Calculated properties

bare (111)-oriented platinum surface, Si atom (in C3H9Si; bonded to 3 C, and to Pt of the surface) of the adsorbed product of the step SiHMe3 → SiMe3* + H*, adsorbate coverage of 0.94 per nm² | PBEsol ΔSCF on r2SCAN+rVV10 geometries (remark: not checked against measurements; the program warned about the relaxation's electronic state; the product may have lower forms) | core-level Si 2p3/2 binding-energy shift (relative to Si bonded to H and 3 C in gaseous SiHMe3, after adding the adsorbate-free surface's work function): -1.11 eV
clean Cu2O(111), Si atom (in Cl2HSi; bonded to H and 2 Cl, and to O of the surface) of reacted SiHCl3 (split into Cl2HSi (on Cu and O) and Cl (on Cu)), adsorbate coverage of 0.81 per nm² | HSE06 ΔSCF on r2SCAN+rVV10 geometries (remark: not checked against measurements; another termination may be more stable; the surface is metastable, as it has a lower form; includes a rearrangement of the slab; other products may be lower; less sure, as electrons probably drifted into a level that the hole pulls down) | ΔEb(Si 2p3/2) relative to the Si site with bonds to H and 3 Cl in an isolated SiHCl3 molecule: -1.33 eV
amorphous Al2O3 with 7.2 OH groups/nm², Si atom (in a molecule with no bond to the surface; bonded to N and 3 C) of intact adsorbed SiMe3(NEt2), adsorbate coverage of 0.90 per nm² | r2SCAN ΔSCF on r2SCAN+rVV10 geometries (remark: not checked against measurements; one small patch, and a learned potential made the glass; the surface is metastable, as it has a lower form) | core-level Si 2p3/2 binding-energy shift (relative to Si bonded to N and 3 C in gaseous SiMe3(NEt2)): -0.08 eV | initial-state part of the Si 2p3/2 shift (relative to Si bonded to N and 3 C in gaseous SiMe3(NEt2)): 0.67 eV | final-state (screening) part of the Si 2p3/2 shift (relative to Si bonded to N and 3 C in gaseous SiMe3(NEt2)): -0.75 eV
α-cristobalite SiO2 (101) with a trimethylsiloxy grafting density of 2.4 nm⁻² and a surface OH density of 2.4 nm⁻², Si atom (bonded to 2 H, and to O of the surface) of intact adsorbed SiH2, adsorbate coverage of 0.61 per nm² | PBEsol ΔSCF on r2SCAN+rVV10 geometries (remark: not checked against measurements; one of several forms of this termination; at best metastable, as a reacted form is lower) | Si 2p3/2 binding energy shift relative to Si bonded to 2 H in gas-phase SiH2: -3.29 eV
hydroxylated monoclinic ZrO2(-111), with 4.5 bridging OH per nm², Si atom (bonded to 3 H and N; one of 2 alike) of intact adsorbed trisilylamine, coverage 0.75 per nm² | HSE06 ΔSCF on r2SCAN+rVV10 geometries (remark: not checked against measurements) | Si 2p3/2 core-electron binding energy shift (ΔCEBE) relative to Si attached to 3 H and N in an isolated SiH3(NSi2H6) molecule: -1.58 eV
hydroxylated monoclinic HfO2 (-111) facet with 2.3 terminal OH and 2.3 μ-OH groups per nm², Si atom (bonded to 4 Br, and to 2 O of the surface) of intact adsorbed SiBr4, adsorbate coverage of 0.76 per nm² | PBEsol ΔSCF on r2SCAN+rVV10 geometries (remark: not checked against measurements; partly dissociated, with a bond stretched by over 18%; at best metastable, as a reacted form is lower) | Si 2p3/2 binding energy shift relative to Si bonded to 4 Br in gas-phase SiBr4: -1.86 eV
hydroxylated wurtzite ZnO(0001) with a bridging OH density of 5.6 × 10¹⁴ cm⁻², Si atom (in Cl5Si2; bonded to 3 Cl and Si) of reacted Si2Cl6 (split into Cl5Si2 (on O) and Cl (on Zn)), adsorbate coverage of 0.92 per nm² | PBEsol ΔSCF on r2SCAN+rVV10 geometries (remark: not checked against measurements; the slab has an unscreened polarization field; other products may be lower) | ΔEB(Si 2p3/2) relative to Si coordinated by 3 Cl and one Si in Si2Cl6 gas: -2.71 eV
bare anatase TiO2(101), Si atom (in Cl3Si; bonded to 3 Cl, and to O of the surface) of reacted SiCl4 (split into Cl3Si (on O and Ti) and Cl (on Ti)), coverage 0.86 per nm² | HSE06 ΔSCF on r2SCAN+rVV10 geometries (remark: not checked against measurements; other products may be lower) | Si 2p3/2 binding energy shift relative to Si bonded to 4 Cl in gas-phase SiCl4: -1.30 eV
fully Cl-covered Si(111) (one terminal Cl per top Si), Si atom (in SiH3; bonded to 3 H, and to Si of the surface) of reacted Si2H6 (split into SiH3 (on Si) and ClH3Si (with Cl from the slab, with no bond to the surface)), adsorbate coverage of 0.87 per nm² | r2SCAN ΔSCF on r2SCAN+rVV10 geometries (remark: not checked against measurements; other products may be lower) | ΔEB(Si 2p3/2) relative to Si coordinated by 3 H and one Si in Si2H6 gas: -1.41 eV | initial-state Si 2p3/2 CLS vs. Si with 3 H and one Si as nearest neighbors in Si2H6 vapor: 0.61 eV | final-state contribution to the Si 2p3/2 core-level shift relative to Si bonded to 3 H and Si in gas-phase Si2H6: -2.02 eV
clean GaN(10-10), Si atom (bonded to N and 3 C) of intact adsorbed SiMe3(NMe2), adsorbate coverage of 1.01 per nm² | PBEsol ΔSCF on r2SCAN+rVV10 geometries (remark: not checked against measurements; at best metastable, as a reacted form is lower) | binding-energy shift ΔEB of the Si 2p3/2 level from that of Si bound to N and 3 C in gaseous (CH3)3SiN(CH3)2: 0.26 eV
bare (110)-oriented molybdenum surface, Si atom (bonded to F and 3 C) of intact adsorbed SiMe3F, adsorbate coverage of 0.89 per nm² | r2SCAN ΔSCF on r2SCAN+rVV10 geometries (remark: not checked against measurements; at best metastable, as a reacted form is lower; the hole is probably overscreened in this small cell) | core-level Si 2p3/2 binding-energy shift (relative to Si bonded to F and 3 C in gaseous SiMe3F, after adding the adsorbate-free surface's work function): -0.40 eV | final-state (screening) part of the Si 2p3/2 shift (relative to Si bonded to F and 3 C in gaseous SiMe3F, after adding the adsorbate-free surface's work function): -1.77 eV
NiSi(010) (clean surface, Pnma indexing, b = shortest axis), Si atom (bonded to 2 H and 2 N, and to 2 Ni of the surface) of intact adsorbed SiH2(NEt2)2, adsorbate coverage of 0.44 per nm² | RPBE ΔSCF on r2SCAN+rVV10 geometries (remark: not checked against measurements; the thin slab distorts; the surface is metastable, as it has a lower form) | core-level Si 2p3/2 binding-energy shift (relative to Si bonded to 2 H and 2 N in gaseous SiH2(NEt2)2, after adding the adsorbate-free surface's work function): -0.44 eV